| formula | space group | case | method | remark | result |
|---|---|---|---|---|---|
| wurtzite Si0.5Ge0.5 | - | at 4 GPa | Tersoff (force field) | - | lowest optical phonon at the zone centre (negative if imaginary) 126.2 cm⁻¹ |
| AgCuNb | P63/mmc | - | MACE-MPA-0 (machine-learned potential) | - | formation energy 0.18 eV/atom |
| Ag2Ca | Imma | - | GGA-PBEsol | without LO-TO splitting | highest zone-center phonon frequency 193 cm-1 |
| GaN7Sc6 | I4/mmm | - | HSE06 | - | volume 11.1 Å³/atom |